Computed values

amorphous In-Ga-Zn oxide (In:Ga:Zn = 2:3:1), Ga atom (bonded to 4 O; 3.91 Å from the defect) at an O vacancy holding two H (charge +2; as one H on metal and a hydroxyl; the missing O was bonded to 2 In, 1 Ga and 1 Zn; nearest metals Ga at 1.8 Å, In at 2.2 Å, Zn at 2.5 Å, In at 2.5 Å and In at 3.6 Å) by r2SCAN meta-GGA (remark: not checked against measurements; a learned potential made the glass; without the cell's charged background, about 0.2 eV higher per unit of positive charge; with the core hole its sign may differ) => ΔE$_{B}$(Ga 1s, initial state) with respect to the pristine-film Ga average -0.29 eV, Ga 1s BE shift (initial state only, same atom, defective minus pristine) 0.03 eV
gaseous MoOF2 by r2SCAN-D4//PBE0-D3(BJ) => energy of the broken-symmetry singlet relative to the triplet 17.6 kJ/mol
amorphous Ta2O5 with 4.7 OH per nm², tetrakis(dimethylamido)hafnium adsorbed, 1.27 nm² cell by transition-state theory on optB88-vdW//r2SCAN+rVV10 (remark: not checked against measurements; one patch of a glass that a learned potential made; the slab has a lower form) => molecular desorption activation energy from the local Arrhenius slope at 250 °C 2.03 eV, common logarithm of k$_{des}$ in s⁻¹ for the molecularly adsorbed species leaving intact at 150 °C -1.3, common logarithm of k$_{des}$ in s⁻¹ for the molecularly adsorbed species leaving intact at 250 °C 3.3, common logarithm of k$_{des}$ in s⁻¹ for the molecularly adsorbed species leaving intact at 350 °C 6.5, common logarithm of k$_{des}$ in s⁻¹ for the molecularly adsorbed species leaving intact at 450 °C 8.7
Mo(PF$_{3}$)$_{4}$ on the Si-terminated (110) surface of Mo$_{3}$Si by rev-vdW-DF2 (remark: this method missed its lab check) => energy of formation from Mo(s), HF(g), PH$_{3}$(g) and H$_{2}$(g) -9.08 eV
interstitial La in amorphous Ta$_{2}$O$_{5}$, in the +3 charge state, mean over the most stable site of each cell by r2SCAN meta-GGA (remark: a learned potential made the glass) => Bader charge of La 2.27 e, N↑ − N↓ 0 μB
SiF$_{3}$I_ad → SiF$_{3}$_ad + I_ad on TiSi$_{2}$(021) (C49 phase, Si termination, axes b > c > a) by RPBE//rev-vdW-DF2 (remark: not checked against measurements) => ΔE$_{rxn}$ (species adsorbed separately) -0.94 eV
gas-phase fragmentation of BClI⁺ to I⁺ and neutral BCl by ωB97M-V//ωB97X-D3(BJ) (remark: not checked against measurements) => ΔE$_{diss}$(0 K) 5.08 eV
gas-phase dissociative ionization e⁻ + NHiPr → iPr⁺ + NH + 2 e⁻, parent molecule: isopropylaminyl radical by ωB97M-V//ωB97X-D3(BJ) (remark: not checked against measurements) => reaction threshold energy from thermochemistry at 0 K 10.56 eV
Ti-terminated rock-salt TiN(111) / C11b MoSi2(110) junction, written bottom/top, 7:3 surface unit cells matched, mismatch strain up to 0.6%, each crystal twisted by 19° from the previous one (close-packed rows) by DFT (PBEsol) (remark: the same calculation in r2SCAN missed its lab check; an idealized interface) => adhesion energy of MoSi$_{2}$ on TiN 4.57 J m-2
Cl in place of one Ni atom 0.5 Å below the Ni/Si-terminated NiSi(111) surface, axes b < a < c, Cl relaxes off the site by r2SCAN+rVV10 on rescaled rev-vdW-DF2 geometries (remark: the same calculation in rev-vdW-DF2 missed its lab check on pure metals; metastable, as the impurity lies lower away from the site) => ΔE$_{sub}$ for μ(Cl) = E(HCl gas) − ½ E(H$_{2}$ gas) and μ(Ni) = E(FM solid Ni) 0.57 eV
amorphous InGaZnO$_{4}$ cooled from the melt at 270 K/ps, Ga atom (bonded to 4 O at 1.83 to 1.87 Å), pristine, quenched model 3 by HSE06 on r2SCAN geometries (remark: such values missed their lab check; a learned potential made the glass; the sign means little, as η is near 1) => C_Q(⁷¹Ga) -15.8 MHz
aqueous-phase hydrolysis of the Si-O linkage by water in the Si(OH)$_{3}$-OSiH$_{3}$ cluster representing SiO$_{2}$, extra explicit H2O: 4, medium: pure water, mechanism: associative by ωB97M-V/SMD//B3LYP-D4 (remark: this method missed its lab check) => in vacuo electronic energy contribution to the free energy of activation at 25 °C 22.1 kJ mol⁻¹, implicit solvation term in ΔG‡ (25 °C) -3.7 kJ mol⁻¹, ZPE part of the Gibbs barrier (25 °C) 9.0 kJ mol⁻¹, thermal enthalpy contribution to the Gibbs free energy of activation at 25 °C -7.3 kJ mol⁻¹, activation entropy term −TΔS‡ at 25 °C 65.2 kJ mol⁻¹